Calculated properties

Task: estimate the LAK + Boltzmann transport with a constant relaxation time result for the Zr-Ni-Zn compound ZrNi4Zn (F-43m) (cell and coordinates from the r²SCAN meta-GGA) (remark: the same calculation in r2SCAN missed its lab check on Hall coefficients for a constant mean free path).
Answer: ordinary weak-field Hall coefficient at 295 K (negative if electron-like) 2.38 ×10⁻¹⁰ m³/C

Task: estimate the harmonic transition-state theory on RPBE//rev-vdW-DF2 result for adsorbed Si3H8 + adsorbed Cl → adsorbed SiH3SiH2SiH2 + adsorbed HCl on Si-terminated TaSi2(10-12) (remark: only an estimate, as no saddle converged).
Answer: log10 of the forward rate constant in s⁻¹ (200 °C, per site at unit coverages) 4.3, log10 of the forward rate constant in s⁻¹ (300 °C, per site at unit coverages) 5.6, log10 of the forward rate constant in s⁻¹ (400 °C, per site at unit coverages) 6.5 and log10 of the backward rate constant in s⁻¹ (300 °C, per site at unit coverages) 8.6

Task: estimate the r2SCAN with HSE06 band edges result for Ta_{Hf} in ferroelectric orthorhombic hafnium dioxide (best-case growth conditions for incorporation, μ_Ta = -0.09 eV and μ_Hf = -2.76 eV with the elemental standard states as zero) (remark: not checked against measurements).
Answer: formation energy with Fermi level in mid gap -0.76 eV

Q: What does harmonic transition-state theory on optB88-vdW//rev-vdW-DF2 give for the surface reaction Ta(NH)Cl5* → TaCl5* + NH* on the N termination of ε-phase TaN(10-11) (remark: the same calculation in rev-vdW-DF2 missed its lab check on barriers; further bonds break past the saddle)?
A: The log10 of the forward rate constant in s⁻¹ (200 °C) is -2.8, the log10 of the forward rate constant in s⁻¹ (300 °C) is 0.1, the log10 of the forward rate constant in s⁻¹ (400 °C) is 2.1 and the log10 of the backward rate constant in s⁻¹ (300 °C, per site at unit coverages) is -12.1.

Q: What does PBEsol ΔSCF on HSE06 geometries give for a Si atom (bonded to 4 C at 1.84 to 1.99 Å; bonded to the added C; 3.2 Å into the 4H-SiC from the interface at the Si face (0001) of 4H-SiC) at interstitial C (charge +2; 4.2 Å into the 4H-SiC from the interface at the Si face (0001) of 4H-SiC) in a stack of SiO2 on the polar faces of 4H-SiC (remark: atoms' shifts narrowly missed their lab check; one small model of the interface; a final state kept from drawing electrons into an empty level; the frozen core made Si's shifts 12% too large in test molecules)?
A: The core-level Si 2p binding-energy shift (relative to the same atom without the defect) is 1.34 eV, the initial-state part of the Si 2p shift (relative to the same atom without the defect) is 1.46 eV and the final-state (screening) part of the Si 2p shift (relative to the same atom without the defect) is -0.12 eV.

Task: estimate the r2SCAN+rVV10 result for the reaction HfCp(NMe2)3 → Hf(C5H5)(NMe2)2* + NMe2* (HfCp(NMe2)3 = (cyclopentadienyl)tris(dimethylamido)hafnium) at a full inhibitor layer of ethanol (bound by EtOH → C2H5O* + ½ H2; 4.7 per nm²), less one molecule per cell, on bare Cu(111) slab (slab cell with a surface area of 1.48 nm²) (remark: an unconfirmed saddle; includes a rearrangement of the surface; the inhibitors move aside, over an unknown barrier).
Answer: reacting Hf-N distance at the transition state 3.02 Å, reacting Hf-Cu distance at the transition state 4.71 Å and reacting N-Cu distance at the transition state 1.99 Å

Task: estimate the r2SCAN on HSE06 geometries result for Ag_{Si} in Si (elemental silicon) (charge -2, spin 1/2, about C1 symmetry, nucleus: Ag with 4 Si at 2.40 to 2.44 Å, part of the defect, 2.44 Å from the atom with the most spin) (remark: transition-metal guests' couplings missed their lab check; the orbital term is left out, and may be large).
Answer: axial ¹⁰⁷Ag hyperfine coupling b (A∥ = a + 2b) -15.9 MHz

Q: What does r2SCAN with HSE06 band edges give for As_{i} in Y3Al5O12 garnet (optimal growth conditions for doping, As at 0 eV on a chemical-potential scale where the pure element is 0) (remark: a lower state may be missing; not converged with the cell's size; not checked against measurements)?
A: The formation energy with Fermi level at valence band top (charge 0) is 9.43 eV.

Q: What does HSE give for the F_{C}–N_{C} center in 4H-carborundum (4H polytype, charge -1, spin 1/2, on the hexagonal site of C and the quasi-cubic site of C, about C1 symmetry, nucleus: Si with 3 C at 1.89 to 1.94 Å, 2.97 Å from the atom with the most spin)?
A: The net spin on the atom (in its Voronoi cell) is 0.169 electrons, the net s spin on the atom (in its PAW sphere) is 0.031 electrons, the net p spin on the atom (in its PAW sphere) is 0.054 electrons and the net d spin on the atom (in its PAW sphere) is 0.003 electrons.

Q: What does HSE06-D3(BJ)//r2SCAN+rVV10 give for GeCl4 adsorbed on dried amorphous SiO2, with strained, exposed Si and 1.4 free OH per nm² (1.45 nm² cell) (remark: not checked against measurements; one patch of a glass that a learned potential made; the slab has a lower form)?
A: The molecular adsorption energy (negative if bound) is -0.72 eV.

Q: What does r2SCAN+rVV10 give for a tetragonal KNbO3(001) thin film (space group P4mm) with platinum (001) top and bottom electrodes shorted together (17 cation planes thick, ending in KO, fcc Pt strained to fit the film, abrupt single-domain model, planes counted from the interface that the polarization points away from) (remark: not checked against measurements)?
A: The mean cation Bader charge in cation plane 7 is 0.83 e, the mean cation Bader charge in cation plane 8 is 2.86 e, the mean cation Bader charge in cation plane 9 is 0.83 e, the mean cation Bader charge in cation plane 10 is 2.86 e, the mean cation Bader charge in cation plane 11 is 0.83 e and the mean cation Bader charge in cation plane 12 is 2.86 e.

Task: estimate the rev-vdW-DF2 result for the reaction CH2NH2* → CH2NH* + H* on Al-terminated RuAl(100) (remark: this method missed its lab check).
Answer: activation barrier from the adsorbed reactant 1.03 eV

Task: estimate the r2SCAN+rVV10 result for wurtzite AlN with Lu on 8.33% of the cation sites ((0001) film at +1% biaxial strain, one quasi-random Al44Lu4N48 cell, lowest unconstrained path found for polarization reversal in 48 formula units) (remark: not checked against measurements).
Answer: switching barrier 77.0 meV per formula unit

Q: What does optB88-vdW on rev-vdW-DF2 geometries give for an ordered monolayer of the amine C8H19N (R-NH2 → RNH2*, R = octyl) on bare monoclinic ZrO2(-111) (2.25 molecules per nm², 1 per cell) (remark: this kind of calculation missed its lab check; such changes were mostly too negative)?
A: The change in work function on coating (the step in the vacuum level, with no band bending) is -1.59 eV.

Task: estimate the HSE result for the V_{Al}–H_{i} center in AlN (aluminium nitride) (charge 0, spin 1, about Cs symmetry, nucleus: Al with 4 N at 1.87 to 1.89 Å, 1.87 Å from the atom with the most spin, mean of 2 alike, the lower in isotropic coupling's size of 2 such) (remark: the isotropic part lacks core polarization).
Answer: principal ²⁷Al hyperfine value (smallest in size) -12.5 MHz, principal ²⁷Al hyperfine value (middle in size) -13.7 MHz and principal ²⁷Al hyperfine value (largest in size) -13.9 MHz

Task: estimate the binary-encounter-Bethe (BEB) theory on Hartree-Fock orbitals with an ωB97M-V threshold result for gaseous AlH(NHtBu) (name: (tert-butylamido)hydridoaluminium) (remark: not checked against measurements).
Answer: total electron-impact ionization cross section at 50 eV 15.7 Å², total electron-impact ionization cross section at 70 eV 16.4 Å², total electron-impact ionization cross section at 100 eV 15.8 Å², total electron-impact ionization cross section at 200 eV 12.3 Å², total electron-impact ionization cross section at 500 eV 7.09 Å² and total electron-impact ionization cross section at 1000 eV 4.27 Å²